compound, space group, case, method, total magnetization of the cell [μB], maximum spin magnetic moment on a single atom [μB]
SnSiO4, P21, "P substituting for O (site 7 of 8), 1 in 16", WC, 1, 0.313